Task: estimate the r²SCAN+rVV10 result for Hf0.5Zr0.5O2 (polar orthorhombic Pca2₁) doped with Nd on 18.8% of the cation sublattice and charge-balanced by vacancies on 4.69% of O sites (stress-free, one quasi-random Hf13Zr13Nd6O61 cell) (remark: the polar phase is strongly distorted).
Answer: ⟨ε^S⟩, static relative permittivity 26.3, low-frequency dielectric constant along [100], the long axis, at constant strain 23.1, static dielectric tensor component ε22 at constant strain 26.6 and κ along the polar axis c (static, fixed strain) 29.3